Compound; Space group; Case; Theory; Volume [Å³ per atom]
rhombohedral AlGa6P6As; R3m; at p = 4 GPa; GFN1-xTB (tight binding); 21.3